First-principles data

Crystal & System & Method & Remark & Result \\
\hline
gaseous In(NHMe)3 & name: tris(methylamido)indium & ωB97M-V//ωB97X-D3(BJ) & - & ΔE$_{relax}$ (cation, neutral geometry → cation geometry) -0.59 eV \\
gaseous GeCl2(OH2) & name: aquadichlorogermanium & ωB97M-V//ωB97X-D3(BJ) & - & ΔE$_{relax}$ (cation, neutral geometry → cation geometry) -0.76 eV \\
gaseous RuI2(CO)3 & name: tricarbonyldiiodoruthenium & ωB97M-V//ωB97X-D3(BJ) & - & cation energy change on optimisation from the neutral molecule's geometry (cation isomerises) -0.54 eV; ΔE$_{relax}$ (anion, neutral geometry → anion geometry) -0.33 eV \\
gaseous GaH2(NEtMe) & name: (ethylmethylamido)dihydridogallium & ωB97M-V//ωB97X-D3(BJ) & - & ΔE$_{relax}$ (cation, neutral geometry → cation geometry) -0.38 eV \\
gaseous MoO(NH2) & name: amidooxomolybdenum & ωB97M-V//ωB97X-D3(BJ) & - & ΔE$_{relax}$ (cation, neutral geometry → cation geometry) -0.13 eV; ΔE$_{relax}$ (anion, neutral geometry → anion geometry) -0.04 eV \\
gaseous NMe2 & name: dimethylaminyl radical & ωB97M-V//ωB97X-D3(BJ) & a ground state's spin is unsure; spin-contaminated; the ion is taken intact, though it has a lower isomer & ΔE$_{relax}$ (cation, neutral geometry → cation geometry) -0.56 eV \\
gaseous H3PO4 & name: phosphoric acid & ωB97M-V//ωB97X-D3(BJ) & - & ΔE$_{relax}$ (cation, neutral geometry → cation geometry) -0.96 eV \\
gaseous Pt(CO)2(OH2) & name: aquadicarbonylplatinum & ωB97M-V//ωB97X-D3(BJ) & a structure keeps a stray imaginary mode & ΔE$_{relax}$ (cation, neutral geometry → cation geometry) -0.95 eV \\
gaseous IrCl4 & name: iridium tetrachloride & ωB97M-V//ωB97X-D3(BJ) & - & ΔE$_{relax}$ (cation, neutral geometry → cation geometry) -1.49 eV; ΔE$_{relax}$ (anion, neutral geometry → anion geometry) -0.14 eV \\
gaseous GeMe3(vinyl) & name: trimethyl(vinyl)germane & ωB97M-V//ωB97X-D3(BJ) & - & ΔE$_{relax}$ (cation, neutral geometry → cation geometry) -0.58 eV \\
gaseous GaH2Et & name: ethyldihydridogallium & ωB97M-V//ωB97X-D3(BJ) & - & ΔE$_{relax}$ (cation, neutral geometry → cation geometry) -0.99 eV \\
gaseous PtMe3 & name: trimethylplatinum & ωB97M-V//ωB97X-D3(BJ) & - & ΔE$_{relax}$ (cation, neutral geometry → cation geometry) -1.08 eV; ΔE$_{relax}$ (anion, neutral geometry → anion geometry) -0.88 eV \\
gaseous Cu(CO)3 & name: tricarbonylcopper & ωB97M-V//ωB97X-D3(BJ) & - & ΔE$_{relax}$ (cation, neutral geometry → cation geometry) -0.20 eV; ΔE$_{relax}$ (anion, neutral geometry → anion geometry) -0.10 eV \\
gaseous IrOBr & name: bromooxoiridium & ωB97M-V//ωB97X-D3(BJ) & - & ΔE$_{relax}$ (cation, neutral geometry → cation geometry) -0.10 eV \\
gaseous SiH2(NH2)2 & name: diaminosilane & ωB97M-V//ωB97X-D3(BJ) & - & ΔE$_{relax}$ (cation, neutral geometry → cation geometry) -0.61 eV \\
gaseous InMe(OSiMe3) & name: methyl(trimethylsiloxo)indium & ωB97M-V//ωB97X-D3(BJ) & - & ΔE$_{relax}$ (cation, neutral geometry → cation geometry) -1.21 eV; ΔE$_{relax}$ (anion, neutral geometry → anion geometry) -0.41 eV \\